Crystal & Space group & System & Method & Remark & Result \\
\hline
B$_{4}$BiAsSb$_{2}$ & Amm2 & (001) plane strained biaxially by +1.6%, remaining dimensions unchanged & LAK & - & median optical transition energy E$_{med}$ 5.009 eV \\
Rb$_{2}$GeBr$_{3}$Cl$_{2}$I & Cm & Cm configuration, 50% heteroatomic pairs & HSE06 & - & median optical transition energy E$_{med}$ 8.178 eV \\
germanium(II) sulfide & P4/nmm & - & rev-vdW-DF2 & - & median optical transition energy E$_{med}$ 2.064 eV \\
YAlO2S & P4mm & -3.6% biaxial strain in the (001) plane, other dimensions held & r2SCAN & - & median optical transition energy E$_{med}$ 8.695 eV; strain energy E$_{s}$ 48.92 meV per atom; mean in-plane normal stress in the tension-positive convention -16.00 GPa \\
tetragonal barium metatitanate & - & strained +5.4% in shear between [100] and [001] & r2SCAN & - & median optical transition energy E$_{med}$ 7.154 eV; strain energy E$_{s}$ 11.93 meV per atom; shearing stress 5.888 GPa \\
CaTiPb$_{2}$O$_{6}$ & F-43m & - & r2SCAN & - & median optical transition energy E$_{med}$ 6.027 eV \\
Bi$_{2}$SeO$_{6}$ & Cmce & - & PBEsol & - & median optical transition energy E$_{med}$ 5.409 eV \\
PdGeS & Pca2$_{1}$ & ε$_{biax}$ = -0.75% in the (010) plane & optPBE-vdW & - & median optical transition energy E$_{med}$ 1.900 eV; strain energy E$_{s}$ 1.546 meV per atom; mean in-plane normal stress in the tension-positive convention -1.765 GPa \\
N & C2221 & - & r2SCAN+D4 & - & median optical transition energy E$_{med}$ 12.20 eV \\
In2GaAlN4 & Amm2 & +1% uniaxial strain along [100] & AK13 & - & median optical transition energy E$_{med}$ 7.192 eV \\
CdTiSi$_{2}$O$_{7}$ & C2 & - & PBEsol & - & median optical transition energy E$_{med}$ 8.145 eV \\
LiP$_{3}$O$_{8}$ & C2/m & - & SCAN+rVV10 & doubtful: it relaxed to a cell whose proportions differ from the given one's by over 8% & median optical transition energy E$_{med}$ 13.74 eV \\
NaCdF$_{3}$ & R3c & - & PBEsol & - & median optical transition energy E$_{med}$ 11.14 eV \\
NaCd$_{2}$InS$_{4}$ & Fmm2 & - & HSE06 & - & median optical transition energy E$_{med}$ 6.864 eV \\
ordered HgSe$_{0.75}$S$_{0.25}$ & Pm & - & LDA & - & median optical transition energy E$_{med}$ 3.704 eV \\
NaYSSe & R3m & strained +3% in shear between [0001] and [1-100] & PBEsol & - & median optical transition energy E$_{med}$ 5.557 eV; strain energy E$_{s}$ 1.719 meV per atom; shearing stress 0.795 GPa \\